Computed values

Co(acac)2(g) + CH3(g) → Co(CH3C(O)CHC(CH2)O)(acac)(g) + CH4(g), acac: acetylacetonate; ωB97X-D3(BJ); Hirshfeld stockholder charge on the first product's cobalt atom: 0.42 e; r_C–H (new bond in product 2): 1.10 angstrom; Mayer bond order of the second product's new carbon–hydrogen bond: 1.00; Hirshfeld (stockholder) charge on the second product's C atom: -0.17 e